{"compound": "AgZnGaTe3", "space_group": "I-42d", "method": "r²SCAN", "bulk modulus K [GPa]": 47}
{"compound": "rhombohedral Sc2SBr2", "space_group": "R-3m, No. 166", "method": "rev-vdW-DF2", "magnetic moment [μB per atom]": 0.0}
{"compound": "CdAl4As4S", "space_group": "Cm", "system": "(010) surface", "method": "r²SCAN", "ionization potential (IP) [eV]": 5.7}
{"compound": "EuGe2-type CaSi2", "space_group": "P-3m1", "method": "r²SCAN", "300 K resistivity of 8-nm-wide square nanowires from r2SCAN, corrected for spin-orbit interaction where applicable [micro-ohm cm]": 55.6, "τ_Drude(300 K) [fs]": 23.6, "Ziman resistivity ρ_e-ph at T = 77 K (r²SCAN plus SOC correction, if any) [micro-ohm cm]": 2.77, "intraband plasma energy at the r2SCAN level [eV]": 2.98, "r2SCAN phonon-limited temperature coefficient of resistivity α at 300 K with any correction for spin-orbit coupling [% per K]": 0.398, "r2SCAN electrical resistivity anisotropy ratio (max/min, including any SOC correction)": 1.62}
{"compound": "rhombohedral Au3Cs3As2", "space_group": "R-3m, No. 166", "method": "TASK", "calculated offset of the lowest direct gap above the band gap from the TASK meta-GGA [eV]": 0.21}
{"compound": "orthorhombic Bi2RhBa", "space_group": "Cmcm, No. 63", "method": "r²SCAN", "magnetic moment [μB per atom]": 0.0}
{"compound": "trigonal MgSb2O6", "space_group": "P-31m, No. 162", "method": "r²SCAN", "energy separation to the next conduction band at the CBM [eV]": 3.39, "minimum energy spacing between the highest and second-highest valence bands near the band edge [eV]": 0.00, "smallest principal effective mass of holes [m₀]": 1.57, "highest hole effective mass in any crystal direction [m₀]": 13.4, "depth of the highest opposite-spin valence state below the valence band maximum [eV]": 0.00, "VB1–VB2 splitting at the VBM [eV]": 0.67}
{"compound": "trigonal Cu7Te4", "space_group": "P-3m1, No. 164", "method": "r2SCAN+rVV10", "shear elastic modulus [GPa]": 27, "Young's modulus [GPa]": 71}